DFT results

Crystal  Case  Method  Remark  Minimum incident He ion energy to reach the recoil threshold [eV]  Minimum incident Ne ion energy to reach the recoil threshold [eV]  Minimum incident Ar ion energy to reach the recoil threshold [eV]  Minimum incident Kr ion energy to reach the recoil threshold [eV]  Minimum incident Xe ion energy to reach the recoil threshold [eV]  Incident e⁻ energy at the onset of ejection by direct momentum transfer [keV]
reconstructed m-HfO<sub>2</sub>(001) (initially bare) with 11.4 O→S substitutions per nm²  recoil ejection of S from the surface, kick along the outward normal to the S atom, which has 6 S-Hf bonds to the surface and lies 1.84 Å below the highest atom, 1.06 nm² cell at 0 K  r2SCAN molecular dynamics  not checked against measurements; it passes close to another atom; from the kinematics of one elastic head-on hit from behind, so not a sputtering threshold  24.9  10.4  9.95  12.3  15.6  128
Si<sub>0.5</sub>Ge<sub>0.5</sub>(100)-(2×1) fully H-terminated on the dimers, with 6.5 F per nm² on former H sites  recoil ejection of Si from the surface, kick along the outward normal to the Si atom and not to its ligands, which has 3 Si-F and 1 Si-Ge bonds to the surface or its ligands and lies 0.98 Å below the highest atom, 1.22 nm² cell at 0 K  r2SCAN molecular dynamics  not checked against measurements; may be off, as the trajectory didn't conserve energy well; it passes close to another atom; from the kinematics of one elastic head-on hit from behind, so not a sputtering threshold  12.4  5.55  5.57  7.18  9.30  65.0
initially bare W(110), then modified (added H: 10.6 per nm²)  recoil ejection of H from the surface, kick along the outward normal to the H atom, which has 3 H-W bonds to the surface and is outermost, 0.85 nm² cell at 0 K  r2SCAN molecular dynamics  this method missed its lab check on differences between elements' cohesive energies; from the kinematics of one elastic head-on hit from behind, so not a sputtering threshold  5.23  18.6  35.0  71.6  111  1.54
clean In<sub>0.5</sub>Ga<sub>0.5</sub>As(110) surface  recoil ejection of Ga from the surface, kick 25° from the outward normal at a random open azimuth to the Ga atom, which has 3 Ga-As bonds to the surface and lies 0.84 Å below the highest atom, 1.46 nm² cell at 0 K  r2SCAN molecular dynamics  not checked against measurements; a weaker kick sends it skimming sideways, and might free it in the end; from the kinematics of one elastic head-on hit from behind, so not a sputtering threshold  33.7  9.95  7.48  6.98  7.64  186
initially bare TiN(100), then modified (N replaced by 3 F: 5.6 per nm²)  recoil ejection of F from the surface, kick along the outward normal to the F atom, which has 3 F-Ti bonds to the surface and lies 2.81 Å below the highest atom, 0.71 nm² cell at 0 K  r2SCAN molecular dynamics  not checked against measurements; from the kinematics of one elastic head-on hit from behind, so not a sputtering threshold  18.4  10.6  12.1  17.6  24.0  84.8
fluorinated rutile GeO2(110), with 5.6 terminal F and 5.6 bridging F per nm²  recoil ejection of Ge from the surface, kick along the outward normal to the Ge atom, which has 4 Ge-O and 2 Ge-F bonds to the surface and lies 1.96 Å below the highest atom, 1.07 nm² cell at 0 K  r2SCAN molecular dynamics  not checked against measurements; it passes close to another atom; from the kinematics of one elastic head-on hit from behind, so not a sputtering threshold  84.2  24.5  18.2  16.8  18.2  397
(111) surface of aluminum, initially bare, with 1.2 chlorine atoms added per square nanometer  recoil ejection of Cl from the surface, kick along the outward normal to the Cl atom, which has 1 Cl-Al bond to the surface and is outermost, 0.83 nm² cell at 0 K  r2SCAN molecular dynamics  this method missed its lab check on differences between elements' cohesive energies; the fragment may still share charge with the slab where its flight was stopped; from the kinematics of one elastic head-on hit from behind, so not a sputtering threshold  12.6  4.95  4.59  5.48  6.83  69.2
surface formed when 9.4 F atoms per nm² are added to clean Ge(100) with p(2×2) dimer buckling  recoil ejection of F from the surface, kick along the outward normal to the F atom, which has 1 F-Ge bond to the surface and is outermost, 1.28 nm² cell at 0 K  r2SCAN molecular dynamics  this method missed its lab check on differences between elements' cohesive energies; from the kinematics of one elastic head-on hit from behind, so not a sputtering threshold  9.26  5.33  6.09  8.83  12.1  44.2
clean m-ZrO<sub>2</sub>(-111)  recoil ejection of O from the surface, kick 50° from the outward normal at a random open azimuth to the O atom, which has 2 O-Zr bonds to the surface and is outermost, 1.33 nm² cell at 0 K  r2SCAN molecular dynamics  not checked against measurements; a weaker kick sends it skimming sideways, and might free it in the end; from the kinematics of one elastic head-on hit from behind, so not a sputtering threshold  25.6  16.6  20.0  30.4  42.2  108
(10-10) surface of ruthenium, initially bare, with 13.1 oxygen atoms added per square nanometer  recoil ejection of O from the surface, kick along the outward normal to the O atom, which has 2 O-Ru bonds to the surface and is outermost, 0.92 nm² cell at 0 K  r2SCAN molecular dynamics  this method missed its lab check on differences between elements' cohesive energies; from the kinematics of one elastic head-on hit from behind, so not a sputtering threshold  7.68  4.98  6.02  9.13  12.7  34.7